At the HSE06 hybrid DFT level, Y5Co2Pt [Fmmm] shows an average DOS within approximately ±0.4 eV of the Fermi level of 0.656 states/eV per atom.
At the r2SCAN meta-GGA level, Pt2BiSb [P-6m2] shows an average DOS within approximately ±0.4 eV of the Fermi level of 0.478 states/eV per atom.
At the r2SCAN meta-GGA level, ScMn2Al4 [I4/mmm] shows an average DOS within approximately ±0.4 eV of the Fermi level of 0.492 states/eV per atom, an electron spin polarization in an energy window around E_F of -24.45 % and a largest local magnetic moment (spin contribution) of 3.030 Bohr magnetons.
According to HSE06 hybrid DFT, neutral antisite Al on the Fe sublattice (14-fold site) in Fe6Al2B [P-62m] (27-atom host supercell) has an average DOS within approximately ±0.4 eV of the Fermi level of 0.269 states/eV per atom, an electron spin polarization in an energy window around E_F of -39.60 %, a net spin magnetization integrated over the cell of 43.17 Bohr magnetons and a largest local magnetic moment (spin contribution) of 2.881 Bohr magnetons.
At the SOGGA level, Sc4Sb2AsTe [P2/m] shows an average DOS within approximately ±0.4 eV of the Fermi level of 0.355 states/eV per atom.
At the HSE06 hybrid DFT level, a Ge dopant on a Bi site in Sr5Bi3 [P6_3/mcm] (on 1 of 12 sublattice sites) shows an average DOS within approximately ±0.4 eV of the Fermi level of 0.226 states/eV per atom.
At the MGGAC level, WVO4 [Pbcn] (remark: not the ground state) shows an average DOS within approximately ±0.4 eV of the Fermi level of 0.340 states/eV per atom, an electron spin polarization in an energy window around E_F of 71.27 % and a largest local magnetic moment (spin contribution) of 2.116 Bohr magnetons.
According to DFT (PBEsol), a neutral S self-interstitial in La6GeAs3S2 [P-1] (36-atom host supercell) has an average DOS within approximately ±0.4 eV of the Fermi level of 0.329 states/eV per atom.
At the rev-vdW-DF2 level, Hf4GaSnN2 [P-6m2] shows an average DOS within approximately ±0.4 eV of the Fermi level of 0.359 states/eV per atom.
According to DFT-LDA, Cd substituting for Zr in Zr3Zn3N [Fd-3m] (1 in 12) has an average DOS within approximately ±0.4 eV of the Fermi level of 0.590 states/eV per atom.
According to DFT-LDA, Co4InSe8 [I-4m2] has an average DOS within approximately ±0.4 eV of the Fermi level of 0.726 states/eV per atom.
According to DFT-LDA, a Li dopant on an Ag site (6-fold site) in Zr3Ag3S8 [R-3m] (on 1 of 6 sublattice sites) has an average DOS within approximately ±0.4 eV of the Fermi level of 0.225 states/eV per atom.
At the r2SCAN+SOC level, V2CrMn [P4/mmm] shows an average DOS within approximately ±0.4 eV of the Fermi level of 0.610 states/eV per atom.
At the AM05 level, an Ag dopant on a Fe site (site 1 of 4) in Fe4Co7Pt3 [P4mm] (dopant: Ag, 25%) shows an average DOS within approximately ±0.4 eV of the Fermi level of 1.066 states/eV per atom, an electron spin polarization in an energy window around E_F of -63.70 %, a net spin magnetization integrated over the cell of 21.97 Bohr magnetons and a largest local magnetic moment (spin contribution) of 2.704 Bohr magnetons.
At the GFN1-xTB (tight binding) level, ordered Sn0.5Ge3.5C [I-4m2] shows an average DOS within approximately ±0.4 eV of the Fermi level of 0.237 states/eV per atom.
At the HSE06+D3(BJ) level, a Cu dopant on a Sn site in SnZrNb2S8 [P3m1] (on 1 of 4 sublattice sites) shows an average DOS within approximately ±0.4 eV of the Fermi level of 0.330 states/eV per atom.
At the HSE06 hybrid DFT level, Co3NiSiGe [Pmn2_1] shows an average DOS within approximately ±0.4 eV of the Fermi level of 0.244 states/eV per atom, an electron spin polarization in an energy window around E_F of 1.36 % and a largest local magnetic moment (spin contribution) of 1.655 Bohr magnetons.
According to DFT (PBEsol), a Fe dopant on a Ru site in RuSn2 [I4/mcm] (dopant: Fe, 12.5%) has an average DOS within approximately ±0.4 eV of the Fermi level of 0.654 states/eV per atom, an electron spin polarization in an energy window around E_F of -10.82 %, a net spin magnetization integrated over the cell of 2.469 Bohr magnetons and a largest local magnetic moment (spin contribution) of 2.268 Bohr magnetons.
According to DFT (PBEsol), Sc3Cu2Al [P4/mmm] has an average DOS within approximately ±0.4 eV of the Fermi level of 0.747 states/eV per atom.
At the DFT (PBEsol) level, RuIr2Cu2Al4 [C2] shows an average DOS within approximately ±0.4 eV of the Fermi level of 0.644 states/eV per atom.
At the r2SCAN meta-GGA level, a Pt dopant on a Co site (site 2 of 3) in VCo7 [P-6m2] (on 1 of 21 sublattice sites) (remark: doubtful) shows an average DOS within approximately ±0.4 eV of the Fermi level of 0.810 states/eV per atom, an electron spin polarization in an energy window around E_F of -62.37 %, a net spin magnetization integrated over the cell of 26.25 Bohr magnetons and a largest local magnetic moment (spin contribution) of 1.953 Bohr magnetons.
According to HSE06+D3(BJ), a neutral vacancy on the Se sublattice (site 4 of 4) in Hf2TaS2Se4 [P3m1] (36-atom host supercell) has an average DOS within approximately ±0.4 eV of the Fermi level of 0.106 states/eV per atom.
According to HSE06 hybrid DFT, a Mn dopant on a Ti site (next to 1 C and 5 O) in Ti4CO5 [P-1] (on 1 of 12 sublattice sites) has an average DOS within approximately ±0.4 eV of the Fermi level of 0.149 states/eV per atom, an electron spin polarization in an energy window around E_F of 0.85 %, a net spin magnetization integrated over the cell of 5.008 Bohr magnetons and a largest local magnetic moment (spin contribution) of 4.168 Bohr magnetons.
At the AM05 level, a neutral P-on-Si antisite in Nb5Si2P [Fmmm] (32-atom cell) shows an average DOS within approximately ±0.4 eV of the Fermi level of 0.545 states/eV per atom.